Computed values

reaction SiOCl(OH)(g) + e⁻ → SiO(OH)⁺(g) + Cl⁻(g) + e⁻; CCSD(T)//ωB97X-D3(BJ) (remark: not checked against measurements); reaction threshold energy from thermochemistry at 0 K: 10.05 eV